In experiments on Zr5Si3 (P63/mcm), the formation enthalpy is -613 kJ/mol. Calculations on Mn5Si3-type Zr5Si3 with the RPA on formation and cohesion (on PBEsol's orbitals) (remark: from hcp Zr) yield a formation energy by the RPA of -0.85 eV per atom. With r2SCAN+U, we obtain for AgWF8 (space group P2_1, no. 4) an energy of formation of -2.3 eV per atom. Calculations on Fe3CoPt2 (space group P4/mmm, no. 123) with GGA-PBE yield a net moment of 0.7 μB per atom. Experiment gives TlBr (Pm-3m) a formation enthalpy of -173.2 kJ/mol (298.15 K). Calculations on rock-salt TlBr with r²SCAN yield an energy of formation of -1.0 eV per atom. With r²SCAN, we obtain for Eu2NiCuAs2 (space group Pc, no. 7) a volume of 20 Å³ per atom. Calculations on TlPb2Br5 (space group I4/mcm, no. 140) with GGA-PBE yield a net moment of 0.0 μB per atom. Calculations on Mn4SnSb3 (space group P6_3/mmc, no. 194) with r²SCAN yield a volume of 21 Å³ per atom. With r²SCAN, we obtain for Ag5Hg2Cl9 (space group C2/m, no. 12) a theoretical band gap of 0.7 eV. With r²SCAN, we obtain for MgRh2Tl (space group Fm-3m, no. 225) an energy of formation of -0.3 eV per atom. Calculations on LuBiO3 (space group Ccc2, no. 37) with r2SCAN+rVV10 yield a density of 8.47 g/cm³ and a cohesive energy of 5.63 eV/atom. Calculations on CoTcF6 (space group R-3) with r²SCAN yield a net moment of 0.0 μB per atom. With r2SCAN+U, we obtain for TlCrCl3 (space group Cc, no. 9) a largest altermagnetic splitting of 0.20 eV, a mean altermagnetic splitting of 0.064 eV and a lead of the best altermagnetic order over the best other of 12.9 meV per magnetic atom. Calculations on TiVSn (space group P-3m1, no. 164) with GGA-PBE yield a largest atomic moment of 1.67 μB, a magnetisation of 0.00 T, a size of the spin polarisation at Fermi level of 0.0 % and a lead of parallel spins over the best other order of -58 meV per magnetic atom. Calculations on CrRu (space group Pm-3m, no. 221) with r²SCAN yield a density of 9.50 g/cm³, an energy above competing phases of 166 meV/atom, a cohesive energy of 4.73 eV/atom and a states at Fermi level of 1.35 per eV per atom. With r2SCAN+rVV10, we obtain for Rb2CuInCl6 (space group Cmcm, no. 63) a theoretical band gap of 0.0 eV. With r²SCAN, we obtain for BaAuSn (space group Pnma) a net moment of 0.0 μB per atom. With GGA-PBE, we obtain for CsCl-type LiPd (space group Pm-3m) a density of 7.02 g/cm³, an energy above competing phases of 21 meV/atom, a cohesive energy of 3.08 eV/atom and a states at Fermi level of 0.34 per eV per atom. Calculations on CsTl4F5 (space group C2/m, no. 12) with r²SCAN yield a density of 6.80 g/cm³, an energy above competing phases of 56 meV/atom and a cohesive energy of 3.36 eV/atom. In experiments on FeWO4 (P2/c), the density is 7.5 g/cm³. Calculations on ferberite (FeWO4) (space group P2/c, no. 13) with r2SCAN+U yield a density of 7.45 g/cm³ and an energy above competing phases of -83 meV/atom. Calculations on MnP2O7 (space group P6_3/m, no. 176) with r2SCAN+U yield a density of 3.10 g/cm³ and an energy above competing phases of 9 meV/atom. Calculations on Ba7O4I6 (space group C2/m, no. 12) with HSE yield a theoretical least direct gap of 2.76 eV. Calculations on NbIrGe (space group Pnma, no. 62) with GGA-PBE yield an energy of formation of -0.5 eV per atom. Calculations on CsMnAlF6 (space group Imma) with r2SCAN+U yield a net moment of 0.0 μB per atom. With r²SCAN, we obtain for NaFeS2 (space group Pna21) a net moment of 0.0 μB per atom.